Simulation summary

* α-In$_{2}$Se$_{3}$-type monolayer of Ga$_{2}$SSe$_{2}$ (Se-Ga-S-Ga-Se from the bottom), whole-layer polarization reversal at constant lattice, at s = 0 the fourfold-coordinated metal lies below and the sixfold above, s the path length counting all atoms: r2SCAN+rVV10 (remark: not checked against measurements) Δz of the middle anion above the metals' average at s = 0.32 Å 0.33 Å, Δz of the middle anion above the metals' average at s = 0.63 Å 0.30 Å, Δz of the middle anion above the metals' average at s = 0.95 Å 0.25 Å, Δz of the middle anion above the metals' average at s = 1.27 Å 0.19 Å, Δz of the middle anion above the metals' average at s = 1.62 Å 0.12 Å, Δz of the middle anion above the metals' average at s = 1.98 Å 0.06 Å